tetragonal Zn2PdTa [P4/mmm], (1 1 0) facet, 6.1 Å thick film by SevenNet-0 (machine-learned potential) -> specific surface energy 1.64 J/m2
cubic GaFe7N2 [Fm-3m], substitutional S impurity at the N site (S_N), site fraction 1/8 by PBEsol -> DOS within ~0.4 eV of E_F 1.041 states/eV per atom, spin polarisation near the Fermi level -26.35 %, net magnetic moment of the simulation cell (spin only) 46.49 μ_B, max. atomic spin moment m_s 2.851 μ_B
Cu4ScP2, (11-20) thin film, ca. 8 Å thick, in the ordered crystal's own setting, outermost Cu sites occupied by Co by HSE06 -> DOS within ~0.2 eV of E_F 0.204 states/eV per atom, spin polarisation near the Fermi level -18.42 %, max. atomic spin moment m_s 1.889 μ_B
15R-ZnS by PBEsol -> calculated E_gap 2.11 eV [experimental value: ZnS (phase not stated): band gap = 3.7 eV (bulk)]
orthorhombic AgLaSrS2Te [Cmcm], neutral S-on-Ag antisite (S_Ag), supercell size: 36 atoms by r²SCAN+rVV10 (remark: doubtful) -> net magnetic moment of the simulation cell (spin only) 0.335 μ_B, max. atomic spin moment m_s 0.079 μ_B
ReWS4, substitutional I impurity at the S site (I_S) (site 3 of 4) in a sheet, site fraction 1/24 by LDA (remark: doubtful: a missing or small moment may come from starting with too little spin, or none) -> WF 5.74 eV
PdNiP [P4/nmm] by MACE-MPA-0 (machine-learned potential) (remark: doubtful: the cell is unstable against strain in DFT) -> shear modulus (VRH average) 26.18 GPa, Hill-averaged Young's modulus 73.95 GPa, single-crystal elastic constant C11 154.3 GPa, single-crystal elastic constant C12 122.2 GPa, single-crystal elastic constant C13 115.5 GPa, single-crystal elastic constant C33 303.1 GPa
tetragonal Ga4Mn2Y [I4/mmm], (1 0 1) facet, 12.1 Å thick film by r²SCAN+rVV10 -> DOS within ~0.2 eV of E_F 0.507 states/eV per atom, spin polarisation near the Fermi level -30.00 %, max. atomic spin moment m_s 4.199 μ_B